DFT results

Q: What does DFT (LDA) give for rhombohedral Ag1 Al1 (space group R-3m)?
A: The mean density of states in a window of roughly ±0.2 eV centred on EF is 0.299 states/eV per atom.

Task: estimate the DFT-PBEsol result for rhombohedral Ge1 Sn1(0001) surface (space group R-3m) (14.1 Å film, hydrogen-capped).
Answer: work function 4.45 eV

Task: estimate the DFT-PBE result for tetragonal strontium titanate(100) surface (11.1 Å film).
Answer: average nearest-neighbor distance 2.005 Å, film thickness measured between the outermost atomic centers 10.43 Å and min. internuclear distance 1.770 Å

Task: estimate the DFT-HSE06 result for a film, in (11-20) orientation, of tantalum nitride (about 9 Å thick, with W for the outermost Ta).
Answer: computed bandgap 0.00 eV

Task: estimate the DFT-PBEsol result for tetragonal Ce1 Co1 Fe1 Ge2 (space group I-4m2).
Answer: mean density of states in a window of roughly ±0.2 eV centred on EF 1.084 states/eV per atom

Q: What does DFT-HSE06 give for a 2D slab of rhombohedral Bi1 Sb1 Te3 (space group R3m) (3 layers) (remark: doubtful)?
A: The electron affinity is 4.47 eV.

Q: What does DFT-PBE give for hexagonal dinickel germanide(11-20) surface (space group P6₃/mmc) (6.0 Å film)?
A: The mean density of states in a window of roughly ±0.2 eV centred on EF is 0.701 states/eV per atom.

Q: What does optB88-vdW give for orthorhombic dimolybdenum carbide(010) surface (12.1 Å film)?
A: The work function is 4.45 eV.
In the lab, Mo2C (phase not stated) shows a work function of 4.74 eV.

Q: What does DFT-r2SCAN give for a sheet of CrOCl?
A: The maximum local spin moment is 2.446 Bohr magnetons.

Q: What does rev-vdW-DF2 give for a 2D slab of tetragonal Ge1 S4 Sn1 (space group I4₁/a) (3 layers)?
A: The cleavage energy Ecl is 0.37 J m-2.

Q: What does DFT-PBEsol give for a neutral I vacancy in Mg2AlN2I (space group I-4m2) (30-atom cell, from the pure elements)?
A: The E_form is 2.04 eV.

Q: What does DFT-r2SCAN give for tetragonal Ba1 Hf2 O6 Sr1 (space group P4/mmm)?
A: The highest Γ-point phonon frequency of the simulation cell is 815.0 cm^-1.

Q: What does DFT-PBEsol give for rhombohedral Al1 Ga1 O6 Sc2 (space group R3)?
A: The computed largest energy gap near the Fermi level is 4.786 eV and the computed energy of the lowest unoccupied state relative to the highest occupied state is 4.786 eV.

Task: estimate the DFT-r2SCAN result for In2Al2N3P (space group Cm) (remark: doubtful: the gap is so narrow that the bands may be crossed or inverted).
Answer: computed Eg (direct) 0.101 eV

Q: What does DFT-PBE give for the (100) surface of BiSbSe3 (space group Pnma) (11.6 Å film)?
A: The ionisation energy is 5.34 eV.

Q: What does PET-MAD-S 1.6 (machine-learned potential) give for fluorite-type AuIn₂(111) surface (3.9 Å film)?
A: The γ_surf is 0.57 J m-2.